First-principles data

Calculations on the reaction Hf(NMe2)4 → Hf(NMe2)3* + NMe2* (Hf(NMe2)4 = tetrakis(dimethylamido)hafnium) at a full inhibitor layer of acetylacetone (enol) (bound by Hacac → C5H7O2* + ½ H2; 2.5 per nm²) on pristine Ru(0001) (in-plane cell area 1.57 nm², pressure of the gas 10 Pa) with transition-state theory on optB88-vdW//r2SCAN+rVV10 (remark: not checked against measurements; from a constrained structure, not a true saddle; the inhibitors move aside, over an unknown barrier; with estimated vibrations) yield a log10 of the rate constant of the reaction from the adsorbed state in s⁻¹ (250 °C) of -5.8.
Calculations on a C atom (bonded to 3 H and C; C-C 1.48 Å) of intact adsorbed acetone on surface of dried amorphous SiO2, with exposed Si atoms under strain and 1.4 free OH per square nanometre (θ = 0.69 nm⁻²) with r2SCAN on r2SCAN+rVV10 geometries (remark: one small patch, and a learned potential made the glass; the surface is metastable, as it has a lower form; at best metastable, as a reacted form is lower) yield a Bader charge of C (ground state) of 0.07 e.
Calculations on one triplet O2 molecule in porous organosilicate glass (SiCOH) with a CH3:Si ratio of 2:3 (Si27C18O45H54 model) (min.-energy site, 1 cell, d(center–nearest atom) = 2.6 Å in pristine glass, min. contact d(O···H) = 2.58 Å) with rev-vdW-DF2 on r2SCAN+rVV10 geometries (remark: not checked against measurements; the glass is a bond-switching model; the search can miss sites where the gas takes an electron or reacts) yield a solution energy (from the free gas, negative if bound) of -0.16 eV.
Calculations on AlN in the flat-layer P6_3/mmc-type hexagonal structure (planarity imposed), 25% of cation sites occupied by Er (no applied stress, one SQS realization with cell contents Al36Er12N48) with r2SCAN+rVV10 yield a volume per cation site of 22.85 Å³ and a c/a ratio of 1.290.
With HSE06 ΔSCF on r2SCAN+rVV10 geometries, we obtain for an N atom (in C6H18N3Ti; bonded to 2 C and Ti, and to Ga of the surface) of the adsorbed product of the step O-H* + Ti(NMe2)4 → O-Ti(NMe2)3* + HNMe2 on amorphous InGaZnO4 with 6.9 OH per nm² (coverage 0.86 per nm²) (remark: not checked against measurements; one small patch, and a learned potential made the glass; the surface is metastable, as it has a lower form; the product may have lower forms) a core-level N 1s binding-energy shift (relative to N bonded to 2 C and Ti in gaseous Ti(NMe2)4) of 0.62 eV.
Calculations on the reactant complex of the gas-phase ligand exchange MoCp(CO)2(NO) + AlCl3 → MoCl(CO)2(NO) + AlCpCl2 (in the singlet electronic state) with ωB97X-D3(BJ) yield an entropy at 298 K and 1 bar relative to the separated reactants of -180.8 J/(mol K), a O-Al distance (additional bond between the two reactants) of 1.96 Å, a O-Al Mayer bond order (additional bond between the two reactants) of 0.51 and a total Hirshfeld charge on the first reactant's atoms of 0.28 e.
With LDA, we obtain for In-doped wurtzite GaN with In on 50% of cation sites (stress-free, Ga24In24N48 SQS supercell, one configuration, monodomain) (remark: the same calculation in r2SCAN+rVV10 missed its lab check) a piezoelectric constant d33 of 5.3 pm/V, a piezoelectric constant d31 of -2.7 pm/V, a piezoelectric constant d15 of -5.7 pm/V and a piezoelectric constant d33,f of a clamped film (along c) of 3.52 pm/V.
Calculations on Au2Ga2In (No. 194) with HSE06 (remark: not checked against measurements) yield a ballistic conductance per area (across the (0001) plane) of 0.481 ×10¹⁵ S/m², a ballistic conductance per area (across the (10-10) plane) of 0.687 ×10¹⁵ S/m², a ballistic conductance per area (across the (11-20) plane) of 0.698 ×10¹⁵ S/m², a ballistic conductance per area (across the (10-11) plane) of 0.674 ×10¹⁵ S/m² and a ballistic conductance per area (mean over all planes) of 0.617 ×10¹⁵ S/m².
With CCSD(T)//ωB97X-D3(BJ), we obtain for gas-phase dissociative attachment (e + YH2(OH) → OH + YH2⁻) (remark: not checked against measurements; spin-contaminated) a thermochemical threshold energy at 0 K of 4.68 eV.
With r2SCAN+rVV10//rev-vdW-DF2, we obtain for the reaction AlH3(N(CH3)3)* → AlH3* + N(CH3)3* on Al-terminated θ-CuAl2(001) precovered with 2.2 acac per nm² (1.83 nm² cell, acac: acetylacetonate) (remark: the same calculation in rev-vdW-DF2 missed its lab check on clean surfaces' barriers; the layer has a lower arrangement that the search missed; the surface itself rearranges; the layer rearranges into a higher form than its reference, and a lower one may exist; only an estimate, as no saddle converged; the clean surface's cell may differ in width) an energy of the transition state less that on the clean surface, both relative to the gas of 0.67 eV.
With PBE0-D3(BJ)//ωB97X-D3(BJ), we obtain for the gas-phase dissociative ionization e⁻ + SiMe2(iBu) → SiMe(iBu)⁺ + CH3 + 2 e⁻ (remark: not checked against measurements) a thermochemical threshold energy at 0 K of 9.97 eV.
With r2SCAN+rVV10, we obtain for the reaction Si-N + H2 → Si-H + H-N of one molecule with one Si-N bond in silicon-rich a-SiN:H ([H] = 13 at.%, cell composition Si52N56H16) (one representative bond, d(Si–N) = 1.71 Å, forming ∠Si–N–Si = 105° and 117°, attacked Si bound to 4 N, leaving N to 3 Si) (remark: this method missed its lab check on reaction energies; the glass is a bond-switching model; the attacked bond doesn't fully break) a free energy of reaction (each gas at 1 bar, 25 °C) of 1.71 eV, a free energy of reaction (each gas at 1 bar, 400 °C) of 2.22 eV and a free energy of reaction (each gas at 1 bar, 900 °C) of 2.91 eV.
With ωB97M-V//PBE0-D3(BJ), we obtain for the gas-phase reaction Nb(OtBu)5 + NH3 → Nb(NH2)(OtBu)4 + tBuOH (remark: not checked against measurements) a reaction enthalpy at 298 K of 43.3 kJ/mol, a Gibbs energy of reaction at 298 K and 1 bar of 33 kJ/mol, a Gibbs energy of reaction at 500 K and 1 bar of 23 kJ/mol and a Gibbs energy of reaction at 700 K and 1 bar of 14 kJ/mol.
Calculations on a surface O atom (bonded to 3 Hf; 3.9 Å below the adsorbate-free surface's top heavy atom) beside intact adsorbed HfCp(NMe2)3 on amorphous HfO2 surface at a coverage of 6.7 OH per nm² (θ = 0.84 nm⁻²) with r2SCAN ΔSCF on r2SCAN+rVV10 geometries (remark: its lab check passed, but had no case like this; one small patch, and a learned potential made the glass; at best metastable, as a reacted form is lower; a bond of the surface opens) yield a core-level O 1s binding energy (from the vacuum level of the adsorbate-free surface, calibrated to one measured line) of 534.27 eV, a core-level O 1s binding-energy shift (relative to the substrate's own line) of -0.08 eV, an initial-state part of the O 1s shift (relative to the substrate's own line) of -0.14 eV and a final-state (screening) part of the O 1s shift (relative to the substrate's own line) of 0.06 eV.
Calculations on the product complex of the gas-phase ligand exchange HfF4 + AlH3 → HfHF3 + AlH2F (singlet) with ωB97X-D3(BJ) yield a Hf-F distance (bond that the reaction breaks) of 2.14 Å, a Hf-F Mayer bond order (bond that the reaction breaks) of 0.43, a Al-H distance (bond that the reaction breaks) of 4.04 Å, a Al-H Mayer bond order (bond that the reaction breaks) of 0.00, a Hf-H distance (bond that the reaction forms) of 1.83 Å and a Hf-H Mayer bond order (bond that the reaction forms) of 0.99.
Calculations on gaseous CoF2Cl (name: chlorodifluorocobalt) with ωB97M-V without VV10//ωB97X-D3(BJ) yield a dipole moment of 0.60 D.
Calculations on interstitial N next to interstitial N in wurtzite GaN (P63mc) (charge +1, spin 1/2, about C1 symmetry, nucleus: Ga with 4 N at 1.91 to 1.95 Å, 2.73 Å from the atom with the most spin) with DD-PBE0 on HSE06 geometries (remark: the isotropic part lacks core polarization) yield an isotropic ⁶⁹Ga hyperfine coupling a of 77.8 MHz and an axial ⁶⁹Ga hyperfine coupling b (A∥ = a + 2b) of 6.78 MHz.
Calculations on a vacancy of La in rhombohedral LaAlO3 (R-3c) (in its lowest form at each charge) with HSEsol (remark: rough, as the host's stress is far from linear; the supercell may bias an open shell's anisotropy; not checked against measurements) yield a lowest principal value of the elastic dipole (positive if it expands the crystal) (charge -1, Fermi level at the valence band top) of -3.4 eV, a middle principal value of the elastic dipole (positive if it expands the crystal) (charge -1, Fermi level at the valence band top) of 0.2 eV and a highest principal value of the elastic dipole (positive if it expands the crystal) (charge -1, Fermi level at the valence band top) of 3.3 eV.
Calculations on non-polar orthorhombic (Pbcn) Hf0.5Zr0.5O2 with Mo on 12.5% of the cation sites and compensating vacancies on 6.25% of the cation sites (stress-free, one quasi-random Zr14Hf12Mo4O64 cell) with r2SCAN+rVV10 yield a mean Bader charge of Mo of 2.87 e, a mean Bader charge of Hf of 2.73 e, a mean Bader charge of Zr of 2.68 e and a mean Bader charge of O of -1.28 e.
Calculations on gaseous CF2ClI⁺ (doublet, cation of: chlorodifluoroiodomethane) with ωB97X-D3(BJ) yield a C-F distance (center to ligand) of 1.301 Å, a C-Cl distance of 1.736 Å, a C-I distance of 2.219 Å, a Cl-C-F angle of 114 degrees, a Cl-C-I angle of 96 degrees and a F-C-F angle of 112 degrees.
With ωB97M-V//ωB97X-D3(BJ), we obtain for Ta(OH)2⁺ formation from gas-phase TaO(OH)2 (e⁻ + TaO(OH)2 → Ta(OH)2⁺ + O + 2e⁻) (remark: not checked against measurements; a ground state's spin is unsure) a thermochemical threshold energy at 0 K of 14.73 eV.
Calculations on water attack on SiH(SiH3)2-H (a cluster analogue of silicon) with Si–H bond rupture in aqueous media (neat H₂O, associative path, 4 added explicit H₂O) with LC-ωPBE-D3(BJ)/SMD//B3LYP-D4 (remark: this method missed its lab check) yield a Gibbs energy barrier at 25 °C (largest rise from the reactants or any minimum reached first) of 121.9 kJ/mol and a log10 of the Eyring rate per bond in s⁻¹ (25 °C, in pure water) of -8.6.
With r2SCAN, we obtain for cobalt replacing aluminum (Co_{Al}) in Al3Zr (No. 139) (Al 4e site, D0_23 structure) a relaxation volume (200-site supercell) of -2.8 Å³, a distance from the defect atom to the nearest Al atom of 2.81 Å, a displacement of the Co defect atom from the center of its site of 0.10 Å, a Bader charge of the Co defect atom of -0.72 e and a local magnetic moment of the Co defect atom along the cell's of 1.77 μB.
Calculations on Zn migration by the vacancy mechanism in β-Ga2O3 (C2/m) (path: the lowest for long-range travel along one line, on Ga's site, paired with a vacancy of Ga, charge -4) with PBEsol (remark: the pair may not be bound; a rival form or path lies close; not checked against measurements) yield a lowest principal value of the saddle's elastic dipole less the ground state's orientation average (positive if it expands the crystal) of -7.8 eV, a middle principal value of the saddle's elastic dipole less the ground state's orientation average (positive if it expands the crystal) of -0.1 eV and a highest principal value of the saddle's elastic dipole less the ground state's orientation average (positive if it expands the crystal) of 13.6 eV.